Simulation summary

rev-vdW-DF2 gives a Cu-on-Ag substitution in Y2Pd5Ag (I4/mmm, no. 139) (1 in 4) (remark: doubtful) a DOS within ~0.4 eV of EF of 0.185 states/eV per atom.
r2SCAN meta-GGA predicts that a (101)-oriented surface of La3Ta2N6 (I4/mmm, no. 139) (11.9 Å film) has a work function Φ of 2.43 eV.
r2SCAN meta-GGA predicts that YPt2Al (R-3m, no. 166) has a DOS within ~0.2 eV of EF of 0.459 states/eV per atom and a mean Fermi speed of 6.671 10⁵ m/s.
AM05 gives SrCd2SbBi (Cm) a DOS within ~0.4 eV of EF of 0.070 states/eV per atom.